Computed values

strontium yttrium telluride SrY₂Te₄ (space group R3̄m) by r2SCAN+rVV10 → shear modulus 16 GPa, Young's modulus 40 GPa
Ba₈Sr₈Ca₇GdMo₈O₄₇N (space group P1) by r2SCAN → shear modulus 58 GPa, Young's modulus 150 GPa